Calculated properties

ωB97X-D3(BJ) predicts that gaseous Mn(MeCp)(CO)2⁺ (quartet, cation of: dicarbonyl(methylcyclopentadienyl)manganese) has a zero-point energy of 3.516 eV.

LAK on r2SCAN geometries gives an H atom (neighbours Zn at 1.63 Å (which has 3 O), Zn at 1.84 Å (4 O); nearest O at 2.54 and 2.68 Å) at interstitial H (charge -1; as H on metal; nearest metals Zn at 1.6 Å, Zn at 1.8 Å, Zn at 2.3 Å, Zn at 3.1 Å and In at 3.3 Å) in amorphous In-Zn-O with In:Zn = 1:2 (remark: such values missed their lab check, which had only other elements; a learned potential made the glass; usually not the lowest form at this charge; includes a lasting rearrangement of the glass) a quadrupole coupling C_Q of ²H of 0.053 MHz and a field-gradient asymmetry η of 0.35.

transition-state theory on HSE06-D3(BJ)//r2SCAN+rVV10 predicts that the reaction C2H5O* + H2O → EtOH + OH* at a full inhibitor layer of ethanol (bound by EtOH + OH* → C2H5O* + H2O; 4.1 per nm²) on amorphous TiO$_2$ surface bearing 4.1 OH groups per nm² (lateral cell area 1.46 nm², under 10 Pa of gas) (remark: r2SCAN+rVV10 missed its lab check on layers' densities and losses; one patch of a glass that a learned potential made) has a Arrhenius activation energy of the reaction from the adsorbed state (250 °C) of 0.73 eV, a log10 of the rate constant of the reaction from the adsorbed state in s⁻¹ (250 °C) of 5.8, a log10 of the reverse rate constant in s⁻¹ (250 °C) of 10.4, a Arrhenius activation energy of desorption of the gaseous product (250 °C) of 0.52 eV, a log10 of the rate constant of desorption of the gaseous product in s⁻¹ (250 °C) of 12.6 and a log10 of the reaction probability per collision (250 °C) of -4.4.

ωB97M-V//ωB97X-D3(BJ) gives the gas-phase ion-pair formation e⁻ + AlMe2(OH) → AlMe2⁺ + OH⁻ + e⁻ (remark: not checked against measurements) a thermochemical threshold energy at 0 K of 9.97 eV.

DFT (r2SCAN) gives interstitial O at the asymmetric 33.6° grain boundary (-2 -13 5)/(-3 -3 2) (Σ33) in bcc Mo (site ranked 1 of 90 from the most stable by a learned potential, 0.72 solute atoms per nm²) a shortest O-Mo distance of 2.08 Å, a Bader charge of the O solute of -1.27 e and a Voronoi volume of the O solute of 11.2 Å³.

hybrid DFT (HSE06) predicts that an O atom (bonded to 2 Zn at 2.03 to 2.08 Å and 2 In at 2.11 to 2.14 Å; 7.0 Å into the amorphous InGaZnO4 from the interface) in a stack of amorphous Al$_2$O$_3$ on an amorphous InGaZnO$_4$ substrate (remark: one small model of the interface) has an intrinsic-atomic-orbital (IAO) charge of O (ground state) of -1.05 e.

ωB97M-V//ωB97X-D3(BJ) gives the gas-phase dissociation nPrNH2 → CH3CH2CHNH2 + H (parent molecule: propylamine) (remark: not checked against measurements) a bond dissociation energy at 0 K of 3.85 eV.

r2SCAN-D4//ωB97X-D3(BJ) predicts that gaseous Zr(NMe2)(OH) (name: (dimethylamido)(hydroxo)zirconium) (remark: not checked against measurements) has an anion vertical detachment energy of 0.37 eV.

r2SCAN+rVV10 gives a •O≡Hf3 center near the interface of a-HfO$_2$ with single-layer WS$_2$ (1.5 Å deep in a-HfO$_2$, measured from interface 2) (remark: one site in one model; shallow levels aren't counted) a stable charge across the gap of monolayer WS2 of -1 e.

DFT-PBEsol gives Mg_Ru at a basal <a>-type edge dislocation in Ru in P6$_3$/mmc, #194 (1/3⟨11-20⟩(0001) slip system, line direction ξ = ⟨1-100⟩, 1 defect per 9.3 Å of line length) a distance from Mg to its nearest atom (in the bulk) of 2.68 Å and a Löwdin charge of Mg (in the bulk) of 1.16 e.

DFT (r2SCAN) gives an In atom (neighbours O at 2.09, 2.12, 2.19, 2.24, 2.35 and 2.49 Å; nearest metal Zn at 2.97 Å; 4.72 Å from the defect) at an O vacancy (charge +1; the missing O was bonded to 1 In and 2 Ga; nearest metals Ga at 1.6 Å, Ga at 2.0 Å, In at 2.5 Å, Zn at 3.4 Å and Zn at 3.5 Å) in amorphous In-Ga-Zn-O (In:Ga:Zn = 2:1:2) (remark: not checked against measurements; a learned potential made the glass; the structure isn't a minimum in HSE06; it may ionize in a larger cell; this method's Ga and In couplings were 30 to 70% too small in two measured radicals; the isotropic part lacks core polarization; this form is never the stable one in HSE06) an isotropic ¹¹⁵In hyperfine coupling of 51.6 MHz, a principal ¹¹⁵In hyperfine value (smallest in size) of 50.8 MHz, a principal ¹¹⁵In hyperfine value (middle in size) of 51.0 MHz and a principal ¹¹⁵In hyperfine value (largest in size) of 53.1 MHz.

harmonic transition-state theory on r2SCAN+rVV10//rev-vdW-DF2 predicts that the reaction Ir(CH3NC(CH2)NCH3)(CO)2* → Ir(CO)2* + CH3NC(CH2)NCH3* on Si-terminated IrSi(011) (axes b < a < c) (remark: the same calculation in rev-vdW-DF2 missed its lab check on barriers) has a log10 of the forward rate constant in s⁻¹ (200 °C) of 7.0, a log10 of the forward rate constant in s⁻¹ (300 °C) of 8.1, a log10 of the forward rate constant in s⁻¹ (400 °C) of 8.8 and a log10 of the backward rate constant in s⁻¹ (300 °C, per site at unit coverages) of 3.3.

PBE0-D3(BJ)/SMD//B3LYP-D4 predicts that the wet-etch step in which aqueous F⁻ breaks the Si-O bond of SiH$_2$(OH)-OSiH$_3$ (a cluster representing HSQ) (3 additional explicit water molecules, 1 M etchant, associative mechanism) (remark: this method missed its lab check) has a Gibbs energy of the reactant complex relative to the separated reactants (25 °C) of 21.9 kJ/mol, a Gibbs energy of the first transition state relative to the separated reactants (Si-F forms, 25 °C) of 46.3 kJ/mol, a Gibbs energy of the intermediate relative to the separated reactants (adduct, 25 °C) of 23.9 kJ/mol and a Gibbs energy of the product complex relative to the separated reactants (25 °C) of 34.8 kJ/mol.

r2SCAN+rVV10 gives polar orthorhombic (Pca21) HfO$_2$ with Lu on 12.5% of the cation sites and Nb on 12.5% of the cation sites (relaxed lattice parameters and positions (zero stress), one Hf$_{24}$Lu$_4$Nb$_4$O$_{64}$ SQS, no configurational averaging) a density of 9.952 g/cm³ and an effective polar phonon frequency of 301 cm-1.

DFT-PBEsol predicts that TiO$_2$ (anatase, 8 f.u.) with Ti partially replaced by 2 Al and 1 Mo (lowest-energy arrangement identified, unstressed, Cm, a ≤ b in the ideal anatase setting) (remark: the same calculation in PBEsol on the r2SCAN+rVV10 structure missed its lab check) has an optical permittivity along a of 5.95, an optical permittivity along b of 5.94 and an optical permittivity along c of 5.72.

ωB97X-D3(BJ) gives gaseous GeMe3(NHMe) (name: trimethyl(methylamino)germane) a Hirshfeld charge on the Ge atom of 0.44 e, a least positive Hirshfeld charge on one methyl ligand of -0.10 e, a most positive Hirshfeld charge on one methyl ligand of -0.09 e and a Hirshfeld charge on the methylamido ligand of -0.16 e.

r2SCAN+rVV10 predicts that H$_2$ adsorbed on the clean MgO(100) surface (molecularly adsorbed at 0.71 per nm²) has an adsorption energy (negative if bound) of -0.08 eV.

LAK ΔSCF on r2SCAN geometries predicts that the O atom (of those within 4 Å) whose 1s level changes most at interstitial H (charge -1) in amorphous In-Ga-Zn-O (In:Ga:Zn = 2:3:1) (remark: not checked against measurements; a learned potential made the glass; without the cell's charged background, about 0.2 eV higher per unit of positive charge; some sites include a lasting rearrangement of the glass; most sites probably have a lower form) has a core-level O 1s binding-energy shift (relative to its element's mean in the defect-free film, mean over 8 sites) of -0.50 eV, a core-level O 1s binding-energy shift (relative to its element's mean in the defect-free film, lowest of 8 sites) of -1.26 eV and a core-level O 1s binding-energy shift (relative to its element's mean in the defect-free film, highest of 8 sites) of 0.19 eV.

transition-state theory on HSE06-D3(BJ)//r2SCAN+rVV10 predicts that the reaction Ru(dmbd)(CO)2* + H2 → RuH(CO)2(dmbd·H)* on amorphous Al2O3 with 7.2 OH per nm², carrying the product of Ru(dmbd)(CO)3 → Ru(dmbd)(CO)2* + CO (1.11 nm² cell, gas at 10 Pa) (remark: not checked against measurements; a higher saddle may lie on the way; an unconfirmed saddle; from a constrained structure, not a true saddle; one patch of a glass that a learned potential made; the slab has a lower form) has a log10 of the rate constant of the reaction from the adsorbed state in s⁻¹ (250 °C) of 1.4.

binary-encounter-Bethe (BEB) theory on Hartree-Fock orbitals with an ωB97M-V threshold gives gaseous TaI4 (name: tantalum tetraiodide) (remark: not checked against measurements; its ionization threshold is unsure; Hartree-Fock's electronic state may differ from DFT's) an electron-impact ionization rate coefficient (Maxwellian electrons, kT = 2 eV) of 1.3e-15 m³/s, an electron-impact ionization rate coefficient (Maxwellian electrons, kT = 3 eV) of 9e-15 m³/s, an electron-impact ionization rate coefficient (Maxwellian electrons, kT = 5 eV) of 5e-14 m³/s and an electron-impact ionization rate coefficient (Maxwellian electrons, kT = 10 eV) of 2.2e-13 m³/s.

PBEsol ΔSCF on r2SCAN+rVV10 geometries predicts that a Cl atom (in BCl; bonded to B) of reacted BCl3 (split into BCl (on Co) and 2 × Cl (on Co)) on bare Co(0001) (coverage 1.19 per nm²) (remark: its lab check passed, but had no case like this; other products may be lower) has a core-level Cl 2p3/2 binding energy (from the Fermi level, calibrated to one measured line) of 199.06 eV.

DFT (r2SCAN) gives La2O3 in P-3m1 (A-type structure, in shear on (0001) along [-12-10], other stresses relaxed) (remark: the indices depend on the axes' setting, which may be turned 180° about c from the usual one) a volume change (at 1.4% shear strain) of 0.0 %, a volume change (at 3.5% shear strain) of 0.2 %, a volume change (at 7% shear strain) of 1.0 %, a volume change (at 10.5% shear strain) of 2.0 %, a volume change (at 14% shear strain) of 3.4 % and a volume change (at 17.5% shear strain) of 4.9 %.

RPBE//r2SCAN+rVV10 gives the removal of one surface atom as CuI(g) on initially unpassivated copper (110) surface with iodine adsorbed to an areal density of 8.4 atoms/nm² (0.72 nm² slab cell) (remark: not checked against measurements; a rebuilt layer, which a real surface needn't reach; an upper bound) a removal energy (at the easiest site found, with any ligands taken from the surface) of 1.02 eV.

RPBE-D3//r2SCAN+rVV10 predicts that thiophene adsorbed on Si0.5Ge0.5(100)-(2×1), with one H on each dimer atom (coverage 0.82 per nm², intact) (remark: not checked against measurements; one random arrangement of the alloy) has an adsorption energy (negative if bound) of -0.33 eV.